Computed values

Q: What does PBEsol give for the (101) surface of Cu2ZnI4 [I-42m] (15.9 Å film)?
A: The surface energy per unit area is 0.14 J m-2.

Task: estimate the r2SCAN result for CaYIr(110) surface [F-43m] (film thickness 7.1 Å).
Answer: surface energy per unit area 1.00 J m-2

Task: estimate the r2SCAN result for SrSn2Te3(11-20) surface [P-3m1] (film thickness 9.0 Å).
Answer: surface energy per unit area 0.31 J m-2

Task: estimate the r²SCAN+SOC result for Nb5Mo4(10-10) surface [P-3m1] (film thickness 7.8 Å) (remark: doubtful: it includes the strain energy of another functional's geometry).
Answer: surface energy per unit area 2.95 J m-2

Q: What does PBEsol give for CaNi2Ga2(100) surface [P4/nmm] (film thickness 8.2 Å)?
A: The surface energy per unit area is 1.28 J m-2.

Task: estimate the mBEEF result for the (101) surface of NiCu4Al5 [P4/mmm] (11.6 Å film) (remark: doubtful: it includes the strain energy of another functional's geometry).
Answer: surface energy per unit area 1.56 J m-2

Task: estimate the SevenNet-l3i5 (machine-learned potential) result for Ga3Al2As5(100) surface [I-4m2] (film thickness 6.0 Å).
Answer: surface energy per unit area 0.62 J m-2

Q: What does SevenNet-l3i5 (machine-learned potential) give for V2CGe(11-20) surface [R3m] (film thickness 5.9 Å)?
A: The surface energy per unit area is 2.22 J m-2.

Task: estimate the r2SCAN result for the (101) surface of LaRhGeO [P4/nmm] (11.1 Å film).
Answer: surface energy per unit area 1.38 J m-2

Q: What does r2SCAN give for CaCuAs(110) surface [I41md] (film thickness 4.3 Å)?
A: The surface energy per unit area is 0.89 J m-2.

Task: estimate the r2SCAN result for Ir5Pt(100) surface [Cmmm] (film thickness 3.8 Å).
Answer: surface energy per unit area 2.89 J m-2

Q: What does r2SCAN give for Mg3WRh4(100) surface [I4/mmm] (film thickness 6.5 Å)?
A: The surface energy per unit area is 1.94 J m-2.

Task: estimate the vdW-DF-C09 result for MgPd3P(010) surface [P21/m] (film thickness 5.9 Å) (remark: doubtful: it includes the strain energy of another functional's geometry).
Answer: surface energy per unit area 1.44 J m-2

Task: estimate the PET-OMAD-S (machine-learned potential) result for W2Mo(010) surface [Cmcm] (film thickness 13.3 Å).
Answer: surface energy per unit area 3.26 J m-2

Q: What does SevenNet-0 (machine-learned potential) give for MgRuIn2(010) surface [Cmcm] (film thickness 10.5 Å)?
A: The surface energy per unit area is 0.48 J m-2.

Q: What does r2SCAN give for the (010) surface of HfPd6Zn5 [Cmmm] (18.1 Å film)?
A: The surface energy per unit area is 1.53 J m-2.

Task: estimate the PBEsol result for Pt2NiAgAl6(11-20) surface [P3m1] (film thickness 8.4 Å).
Answer: surface energy per unit area 1.48 J m-2

Task: estimate the HSE06 result for HfIrAl2(010) surface [Cmcm] (film thickness 4.8 Å) (remark: doubtful: it includes the strain energy of another functional's geometry).
Answer: surface energy per unit area 2.15 J m-2

Q: What does PBEsol give for PdCrO4(100) surface [Cmmm] (film thickness 9.4 Å)?
A: The surface energy per unit area is 0.98 J m-2.

Task: estimate the HSE06 result for Sr2Rh(111) surface [Fm-3m] (film thickness 8.3 Å) (remark: doubtful: it includes the strain energy of another functional's geometry).
Answer: surface energy per unit area 0.40 J m-2

Task: estimate the r²SCAN+rVV10 result for the (001) surface of NiSiO3 [C2/c] (9.7 Å film) (remark: doubtful: the cells may differ in a second way, such as a distortion that only some of them made, so their differences needn't come from the stated change).
Answer: surface energy per unit area 1.45 J m-2

Task: estimate the r2SCAN result for the (101) surface of Sc4HfPd5 [P4/mmm] (12.8 Å film).
Answer: surface energy per unit area 1.74 J m-2

Task: estimate the WC result for BaPdCuGa(11-20) surface [R3m] (film thickness 8.7 Å) (remark: doubtful: it includes the strain energy of another functional's geometry).
Answer: surface energy per unit area 0.90 J m-2

Q: What does r²SCAN+D4 give for the (11-20) surface of AcGaF6 [R-3m] (7.1 Å film)?
A: The surface energy per unit area is 0.49 J m-2.